DFT results

At the DFT-r2SCAN level, Li5Ta3O10 (space group P-1, No. 2) shows a cohesive energy of the solid of 6.13 eV per atom. At the DFT-r2SCAN level, Y2Th2N3 (space group R-3m) shows a formation enthalpy of -1.51 eV per atom. According to r²SCAN+rVV10, lead disulfide(111) surface (space group C2/c, No. 15) has a surface energy γ of 0.37 J/m^2. At the strained cells' stresses (r²SCAN) level, CdZnSb2 (space group P21/c) shows an input longitudinal modulus for the AMSET calculation of 86 GPa. At the DFT-r2SCAN level, the (201) surface of MgW2O6 (space group P42/mnm) shows a surface energy γ of 1.23 J/m^2. At the DFT-r2SCAN level, ScZrAl6 (space group Fm-3m, No. 225) shows a shear modulus of 76 GPa and a Young modulus of 182 GPa. According to DFT-r2SCAN, CaZn3O4 (space group Pmn21, No. 31) has a shear modulus of 31 GPa and a Young modulus of 86 GPa. According to DFT-r2SCAN, Cu2MoO4 (space group C2/c, No. 15) has a net spin moment of 0.00 μB/atom. According to r²SCAN+rVV10, ordered ZnTe0.75Se0.25 (space group P-43m, No. 215) has a volume of 26.7 Å^3/atom. According to DFT-r2SCAN, CaNd3Te4(100) surface (space group Cmmm, No. 65) has a surface energy γ of 0.43 J/m^2. At the r²SCAN+rVV10 level, rhombohedral Sb2Se3 (space group R-3m) shows a formation enthalpy of -0.27 eV per atom. Experimentally, Sb2Se3 (Pnma) has a formation enthalpy of -128.7 kJ/mol (298.15 K, weighted average of two determinations, calorimetry). At the DFT-r2SCAN level, KZn4As2P(103) surface (space group P4/mmm, No. 123) shows a surface energy γ of 0.36 J/m^2.